Simulation summary

When TaRhCrO6 (P4_2nm, no. 102) is calculated with r2SCAN+U, the principal EFG component V_zz at the Cr site is 1.41 ×10²¹ V/m², the EFG asymmetry (Cr) is 0.52, the modulus of the chromium nuclear quadrupole coupling e²Qq/h is 5.13 MHz, the Cr NQR frequency ν_NQR (highest line) is 2.68 MHz, the principal EFG component V_zz at the Rh site is -8.14 ×10²¹ V/m² and the EFG asymmetry (Rh) is 0.07.
When SnMnTl2F6 (R-3, no. 148) is calculated with HSE06, the calculated smallest direct gap is 3.35 eV and the bandgap calculated with spin–orbit coupling (SOC) is 3.00 eV.
When Pd4SrAs3 (P4/mmm, no. 123) is calculated with r2SCAN, the ε_1 at 633 nm is -0.54 and the imaginary part of the dielectric function at 633 nm is 15.
We ran r2SCAN+rVV10 on LuPrSe3 (Cmcm, no. 63) and found that its nearest-neighbour bond length d(Lu–Se) is 2.71 Å and its nearest-neighbour bond length d(Pr–Se) is 2.93 Å.
We ran r2SCAN on Ga3Co2Zr (P6/mmm, no. 191) and found that its unscreened plasma frequency is 1.97 eV, its r.m.s. Fermi speed is 2.56 ×10⁵ m/s, its ρλ is 36.4 ×10⁻¹⁶ Ω m², its plasma frequency along the direction where it is lowest is 1.64 eV, its plasma frequency along the direction where it is highest is 2.51 eV and its resistivity × MFP along the best axis is 26.7 ×10⁻¹⁶ Ω m².
When Ta4GaTe6Se2 (Imm2, no. 44) is calculated with HSE06, the calculated smallest direct gap is 0.62 eV.
When MnY2Na3Se6 (C2/m, no. 12) is calculated with r2SCAN, the magnetic polarization J is 0.16 T and the spin polarisation at the Fermi level is 100 %.
We ran HSE06 on CdCs2Br2F2 (I4/mmm, no. 139) and found that its calculated band gap is 4.56 eV.
We ran r2SCAN+U on PaU4O10 (I4/m) and found that its density of states at the Fermi level is 0.27 per eV per atom.
When W5Ta (C2/m, no. 12) is calculated with r2SCAN, the Bader volume averaged over Ta sites is 14.1 Å^3 and the Bader volume averaged over W sites is 16.6 Å^3.
We ran r2SCAN on MoNiPt (Imm2) and found that its absorption cross section per unit volume of a small sphere in water from 400 to 700 nm is 7.4 μm²/μm³ and its absorption cross section per unit volume of a small sphere in water from 700 to 1350 nm is 3.1 μm²/μm³.
When ZnMnY4 (P-1, no. 2) is calculated with r2SCAN, the average net Bader charge per Y atom is 0.97 e, the average net Bader charge per Mn atom is -1.67 e and the average net Bader charge per Zn atom is -2.20 e.
We ran r2SCAN on GaHf4C2Te (P-6m2, no. 187) and found that its average net Bader charge per Hf atom is 1.70 e, its average net Bader charge per Ga atom is -1.11 e, its average net Bader charge per C atom is -2.28 e and its average net Bader charge per Te atom is -1.15 e.
We ran r2SCAN+rVV10 on CaLi2GeCl6 (C2/c, no. 15) and found that its electron DOS effective mass is 7.8 mₑ, its effective density of states in the conduction band at room temperature is 5.4e+20 cm⁻³, its gap to the next-higher conduction band is 0.00 eV, its effective mass of holes is 4.0 mₑ, its hole DOS mass m_dh is 6.4 mₑ and its effective density of states at the valence band edge at room temperature is 4e+20 cm⁻³.
We ran r2SCAN+rVV10 on RhTlCs2Br6 (Fm-3m, no. 225) and found that its Br NQR frequency ν_NQR (highest line) is 152 MHz.
When Mg4GaSn2 (P1) is calculated with r2SCAN, the resistivity × MFP, worst axis is 42.6 ×10⁻¹⁶ Ω m².
We ran r2SCAN+U on MoTl2Cl2F4 (C2/m, no. 12) and found that its avg. spin mag. moment per Mo (own + induced) is 2 μB.
When Li8LuO6 (R-3) is calculated with HSE06, the largest unsigned sphere-projected magnetic moment among oxygen sites is 0.15 μB.
We ran r2SCAN on Ca2RhZn3 (P63/mmc) and found that its ε″ (interband, 3 eV) is 9.2 and its ε″ (interband, 5 eV) is 3.9.
When PuRb2CsF6 (P2_1/c, no. 14) is calculated with r2SCAN, the shear modulus G is 8.6 GPa, the tensile modulus is 23.1 GPa, the Poisson ratio (ν) is 0.34, the density is 4.75 g cm⁻³, the bulk modulus B is 22.8 GPa and the universal anisotropy is 0.65.
We ran r2SCAN + SOC on NaS3 (P21/c) and found that its valence-band spin-splitting energy is 0.00 meV, its valence-band spin-splitting coefficient α is 0.00 eV Å, its SOC-induced conduction-band spin splitting is 0.00 meV and its spin-splitting parameter α of the conduction band is 0.00 eV Å.
We ran HSE06 on CuLi2Br2Cl (Cmc2_1, no. 36) and found that its calculated smallest direct gap is 4.09 eV and its bandgap calculated with spin–orbit coupling (SOC) is 4.03 eV.
We ran HSE06 on CoThNaH6 (F-43m, no. 216) and found that its calculated band gap is 1.95 eV.
When KAgSe (P63/mmc) is calculated with r2SCAN+rVV10, the Bader volume averaged over K sites is 20.2 Å^3, the Bader volume averaged over Ag sites is 25.2 Å^3 and the Bader volume averaged over Se sites is 33.9 Å^3.